Simulation summary

Al(111) with adsorbed BF₃ and no other surface species or termination layer, non-dissociative adsorption, θ = 0.91 nm⁻² by r2SCAN+rVV10 => shortest nonbonded distance from F of the adsorbed species to Al of the substrate surface 3.49 Å, largest Δd(B-F) on adsorption 0.003 Å